anatase (titania), Fe substituting for Ti, charge -2, spin 2, about D2d symmetry, nucleus: Ti with 6 O at 1.87 to 2.02 Å, 3.02 Å from the atom with the most spin, mean of 4 alike by DD-PBE0 on HSE06 geometries (remark: hardly checked against measurements for such a metal) -> isotropic hyperfine parameter a for ⁴⁷Ti -0.48 MHz, ⁴⁷Ti anisotropic hyperfine coupling b (A∥ = a + 2b) -0.23 MHz